Task: estimate the ωB97X-D3(BJ) result for an intermediate of the gas-phase reaction CoCp2 + Si(OH)3(Si(OH)3) → Co(Si(OH)3)Cp + Si(OH)3(cyclo[CHCHCHCHCH]) (doublet, whose only reacting bonds are the old Co-C and the new Co-Si; second reactant: a molecular model of an oxygen vacancy, which is an Si-Si bond; surface modeled: silica).
Answer: Si-C internuclear distance for the bond formed in going from reactants to products 2.54 Å and Si-C MBO (bond formed on reaction) 0.21

Task: estimate the ωB97X-D3(BJ) result for the transition state of the gas-phase ligand exchange Ga(CH3)3 + SiF4 → Ga(CH3)2F + SiF3CH3 (singlet path).
Answer: length of the developing silicon–carbon bond 1.97 Å and Mayer's bond order for the nascent silicon-carbon bond 0.98

Q: What does ωB97X-D3(BJ) give for an intermediate of the gas-phase reaction MoH2Cp2 + Si(CH3)(OSiH3)3 → MoH2(CH3)Cp + Si(OSiH3)3(cyclo[CHCHCHCHCH]) (singlet, whose only reacting bonds are the old Mo-C and the new Mo-C; second reactant: a molecular model of a methyl; surface modeled: a low-k organosilicate)?
A: The Si-C internuclear distance for the bond formed in going from reactants to products is 2.89 Å and the Si-C MBO (bond formed on reaction) is 0.07.